Calculated properties

A recoiling N atom in Si3N4 (β-Si3N4 structure, off the threefold axes, bonded to 3 Si, 182-atom cell at 0 K, kicked along [0.1 -0.05 -0.05 1], 38° from pointing at a bonded neighbour, on a line that passes 1.1 Å from the Si atom 1.4 Å ahead, one trajectory after a recoil of 20.6 eV) was studied in RPBE on r2SCAN geometries (remark: not checked against measurements), where its stored defect energy after relaxation equals 10.50 eV.
A recoiling Ge atom in SiGe [F-43m] (bonded to 4 Si, 144-atom cell at 0 K, kicked along [0.32 -0.48 1], 26° from pointing at a bonded neighbour, on a line that passes 1.1 Å from the Si atom 2.2 Å ahead, one trajectory after a recoil of 17.2 eV) was studied in HSE06 on r2SCAN geometries (remark: not checked against measurements), where its stored defect energy after relaxation equals 7.22 eV.
Within HSE06 on r2SCAN geometries, a primary Al recoil in Al2O3 (corundum phase, site bonded to 6 oxygen atoms, 190-atom box at 0 K, one simulation with 17.2 eV transferred to the atom, knock-on in the [0.05 0.95 -1 -0.04] direction, 38° from head-on with a bonded neighbor, initial line of flight missing the oxygen atom 4.3 Å ahead by 0.8 Å) (remark: not checked against measurements) is found to have a stored defect energy after relaxation of 5.82 eV.
Within HSE06 on r2SCAN geometries, a primary Si recoil in SiC [P63mc, no. 186] (polytype 4H, site: one of the inequivalent positions, coordination: 4 C, cell: 192 atoms at 0 K, recoil direction: [0.71 0.07 -0.78 1], angle to bonded-neighbor direction: 22°, impact parameter: 0.7 Å to C lying 1.8 Å ahead, recoil energy: 67.5 eV, one run) (remark: not checked against measurements; run without spin, though a magnetic state lies lower) is found to have a stored defect energy after relaxation of 24.98 eV.
Within r2SCAN, a primary N recoil in AlN [P63mc, no. 186] (wurtzite phase, primary knock-on atom with 4 Al nearest neighbors, 192-atom simulation cell, T = 0 K, initial velocity along [0.45 -1 0.55 0.56], 32° from the vector to a nearest neighbor, aimed 1.0 Å wide of the Al atom 1.6 Å ahead, one 22.6 eV recoil event) (remark: not checked against measurements) is found to have a stored defect energy after relaxation of 9.50 eV.
Within r2SCAN, a recoiling O atom in SiO2 (α-quartz structure, bonded to 2 Si, 180-atom cell at 0 K, kicked about 3° off [000-1], 45° from pointing at a bonded neighbour, on a line that passes 1.2 Å from the Si atom 1.1 Å ahead, one trajectory after a recoil of 20.6 eV) (remark: not checked against measurements) is found to have a stored defect energy after relaxation of 9.14 eV.